Calculated properties

| compound | space group | functional | result |
|---|---|---|---|
| K2Na2IO6 | C2/m | HSE06 | theoretical minimum direct energy gap 1.25 eV; theoretical energy gap including spin-orbit interaction 1.16 eV |
| C12H10Eu2O16 | P-1 | HSE06 | theoretical minimum direct energy gap 2.78 eV |
| Sr8RuIr3O16 | I-4 | HSE06 | theoretical minimum direct energy gap 1.21 eV |
| K3La(AsO4)2 | P2_1 | HSE06 | theoretical minimum direct energy gap 6.01 eV; theoretical energy gap including spin-orbit interaction 6.01 eV |
| CuZnP2O7 | P-1 | HSE06 | theoretical minimum direct energy gap 4.43 eV |
| ZnCrN2 | I-42d | HSE06 | theoretical minimum direct energy gap 1.31 eV |
| CaZrV2O7 | C2 | HSE06 | theoretical minimum direct energy gap 2.51 eV |
| C7H6Cl3NO3 | P212121 | r²SCAN+rVV10 | theoretical minimum direct energy gap 4.28 eV |
| PdRhTeO6 | P-31c | HSE06 | theoretical minimum direct energy gap 0.74 eV |
| Zn3AsI2Cl | Pm | HSE06 | theoretical minimum direct energy gap 2.10 eV; theoretical energy gap including spin-orbit interaction 2.06 eV; theoretical smallest direct gap including spin–orbit coupling (SOC) 2.06 eV |
| C18H16F4N2 | P-1 | HSE06 | theoretical minimum direct energy gap 4.18 eV; theoretical energy gap including spin-orbit interaction 4.18 eV |
| MnInF3 | P-1 | HSE06 | theoretical minimum direct energy gap 2.33 eV |